First-principles data

- Ce1 Ni2 Si2 (100) surface in I4/mmm, tetragonal, 6.0 Å film: GGA-PBEsol calculated band-gap energy 0.0 eV; vs measured: bulk Ce1 Ni2 Si2 (I4/mmm): band gap 0 eV (a metal, no gap)
- Li1 O1 Rb1 in Pnma, orthorhombic: HSE calculated band-gap energy 3.9 eV
- Rb2YScS4 in P-3m1, (11-20) surface, 3.9 Å film: HISS calculated band-gap energy 4.3 eV
- CaRhO3 in Cmcm: HSE calculated band-gap energy 0.0 eV
- Ag1 Bi1 S1 Te1 (100) surface in P4/nmm, tetragonal, 4.7 Å film: r²SCAN+SOC calculated band-gap energy 0.3 eV
- BeHgS2 in Pna21: GGA-PBEsol calculated band-gap energy 1.6 eV
- RhPdZnAl in P4mm, (110) surface, 8.5 Å film: HSE calculated band-gap energy 0.0 eV
- Sc5S6 in C2/m, (010) surface, 10.9 Å film: HSE calculated band-gap energy 0.0 eV
- Ag1 Au2 Cu2 Pd2 (001) surface in C2/m, monoclinic, 11.8 Å film: HSEsol calculated band-gap energy 0.0 eV
- Mg1 S8 V4 (001) surface in F-43m, cubic, 4.9 Å film: HSE (remark: doubtful: the cells may be in different spin or electronic states, so their differences needn't come from the stated change) calculated band-gap energy 1.3 eV
- Hg2 Se1 Te2 Zn1 (010) surface in Cm, monoclinic, 6.6 Å film: HSE calculated band-gap energy 1.8 eV
- Ga3 Pt2 Sc3 (10-10) surface in P-62m, hexagonal, 12.2 Å film: optB88-vdW calculated band-gap energy 0.0 eV